Computed values

With MS2, we obtain for cubic SbTe in No. 225 (started as R-3m) (remark: doubtful) a D(E) averaged from about 0.2 eV below to about 0.2 eV above EF of 0.643 states/eV per atom. Calculations on MoReS4 in Cm (+2.4% uniaxial strain along [010]) with LDA yield a D(E) averaged from about 0.2 eV below to about 0.2 eV above EF of 0.501 states/eV per atom.